{"compound": "Ca2H3Br", "space_group": "P-3m1", "system": "neutral Br vacancy, periodic cell with 54 atoms", "method": "MS2", "total magnetization of the cell [μB]": 1, "highest spin moment of any atom [μB]": 0.039}